According to GGA-PBEsol, randomly distributed W_Ni substitutional defects in NiSi in Pnma (Ni-site fraction 12%, overall site fraction 6.2/100) (remark: a cell changed shape, which a film might not allow) has a typical W–W NN distance of 3.39 Å, a typical distance d(W–Ni) to the closest Ni atom of 2.69 Å, a typical distance d(W–Si) to the closest Si atom of 2.42 Å, a typical Ni–Ni NN distance of 2.65 Å, a typical distance d(Ni–Si) to the closest Si atom of 2.27 Å and a typical Si–Si NN distance of 2.59 Å.